Simulation summary

We ran HSE12 on a neutral Ru-on-Pd antisite in ZrRuPdGa (space group I-4m2) (32-atom cell) and found that its density of states within about 0.4 eV of the Fermi level is 0.252 states/eV per atom. We ran HSEsol on the (11-20) surface plane of ZnSe (space group No. 160) (8.0 Å film) and found that its electron affinity is 3.50 eV. Experiment gives ZnSe (F-43m) an electron affinity of 4.09 eV (approximate value). We ran GGA-PBEsol on a neutral H interstitial in CsRbIn2O2 (space group Cm) (36-atom cell) (remark: doubtful) and found that its calculated widest gap near the Fermi level is 0.374 eV. When substitutional Te on the Cl site (Te(Cl)) in SrHOCl (space group No. 186) (1 in 8) is calculated with r²SCAN, the substitution energy is 4.05 eV. When the (100) surface plane of SrCu2SiS4 (space group No. 121) (9.2 Å film) is calculated with HSE, the mean distance to the nearest neighbour is 2.282 Å, the distance between the film's outermost nuclei is 9.173 Å and the shortest distance between two atoms is 2.131 Å. When a neutral vacant Ir site (Vac(Ir)) in LaIrAs2 (space group No. 166) (32-atom cell, from the pure elements) is calculated with r2SCAN+SOC (remark: doubtful: it includes the strain energy of another functional's geometry), the formation energy is 3.03 eV. We ran PET-OMAD-S (machine-learned potential) on the (100) surface plane of ScPd4Au (space group No. 65) (6.0 Å film) and found that its surface energy is 1.70 J/m2. When a neutral Ru-on-Nb antisite defect (Ru(Nb)) in NbMnRu2 (space group No. 123) (32-atom cell) is calculated with TASK, the density of states within about 0.4 eV of the Fermi level is 0.618 states/eV per atom, the spin polarisation near the Fermi level is 52.78 %, the net spin moment of the cell is 35.97 μB and the largest spin moment on one atom is 4.002 μB. We ran HSE on a neutral vacant As site (Vac(As)) (site 2 of 2) in La8As4PSe3 (space group No. 166) (32-atom cell, from the pure elements) (remark: doubtful: it includes the strain energy of another functional's geometry) and found that its formation energy is 4.40 eV. When substitutional In on the Ta site (In(Ta)) in M'-type YTaO4 (1 in 4) is calculated with r²SCAN, the lattice constant a is 5.194 Å, the lattice constant b is 5.469 Å, the lattice constant c is 5.303 Å, the mean distance from the doped site to its 6 nearest neighbours is 2.164 Å and the change in volume per atom is 1.776 %. We ran PET-MAD-S 1.6 (machine-learned potential) on CdZn2STe2 (space group Cm) and found that its volume is 27.4 Å³/atom. When substitutional Ru on the Ir site (Ru(Ir)) in Fe2Ir4GaAl (space group No. 123) (1 in 16) is calculated with GGA-PBEsol, the density of states within about 0.4 eV of the Fermi level is 0.726 states/eV per atom, the spin polarisation near the Fermi level is -57.58 %, the net spin moment of the cell is 34.34 μB and the largest spin moment on one atom is 3.163 μB. We ran HSE on the (010) surface of TiMoAl2 (space group Imm2) (6.3 Å film) and found that its calculated band gap is 0.00 eV. When a neutral Zn-on-Li antisite defect (Zn(Li)) in RbLiZnSe2 (space group No. 119) (25-atom cell, from the pure elements) is calculated with HSE (remark: doubtful: it includes the strain energy of another functional's geometry), the formation energy is 3.10 eV. We ran GGA-PBEsol on BaCa2Ni3Sn3Ge6 (space group Fmm2) and found that its density of states within about 0.4 eV of the Fermi level is 0.384 states/eV per atom and its energy of mixing from BaNiSnGe2 and CaNiSnGe2 in the I4mm structure is 3.670 meV/atom. We ran GGA-PBEsol on the (110) surface plane of La4Pd2Sn5 (space group No. 12) (8.6 Å film) and found that its surface energy is 1.16 J/m2. We ran HSE on a free-standing 2D crystal of GeTe (space group No. 156) (3 layers) and found that its calculated band gap is 0.66 eV. When bulk GeTe (amorphous) is measured, the optical gap is 0.7 eV (298 K, Tauc extrapolation, optical absorption). When a film with its surfaces parallel to the (110) planes of HfIrSn (about 9 Å thick) is calculated with r²SCAN, the work function is 4.13 eV. When substitutional P on the C site (P(C)) (next to 3 Ge and 1 Si) in Ge3SiC (space group No. 8) (1 in 6) is calculated with GGA-PBEsol, the substitution energy is -1.41 eV. We ran r2SCAN+SOC on a neutral Pt-on-Ge antisite (site 3 of 3) in Pd4PtNiGe3 (space group P1) (27-atom cell, from the pure elements) (remark: doubtful: it includes the strain energy of another functional's geometry) and found that its formation energy is 2.79 eV. When the (110) surface of Fr3IrF6 (space group Fm-3m) (13.6 Å film) is calculated with HSE12s (remark: doubtful: the cells may differ in a second way, such as a distortion that only some of them made, so their differences needn't come from the stated change), the ionization energy is 4.91 eV. When ScInGaAlN4 (space group No. 6) is calculated with GGA-PBEsol, the highest zone-centre vibration of the computed cell is 687.4 cm⁻¹ and the energy of mixing from ScIn2AlN4 and ScGa2AlN4 in the Pm structure is 34.21 meV/atom. We ran HSE on O substituting for B in YbB2 (space group P6/mmm) (1 in 36) (remark: doubtful: it includes the strain energy of another functional's geometry) and found that its substitution energy is -3.31 eV. When the (010) surface of SrPd2Sb (space group Pnma) (10.6 Å film) is calculated with DFT-LDA, the density of states within about 0.2 eV of the Fermi level is 0.375 states/eV per atom.